| crystal | space group | theory | density of states within about 0.4 eV of the Fermi level [states/eV per atom] |
|---|---|---|---|
| PdTeSe | P213 | r²SCAN+rVV10 | 0.534 |